orthorhombic MgTiN2 in Pmmn, No. 59
functional: EV93
calculated band gap: 1.04 eV

Y2O2Se in P-3m1, -3% uniaxial strain along [11-20], other dimensions held
functional: DFT-PBEsol
calculated band gap: 1.90 eV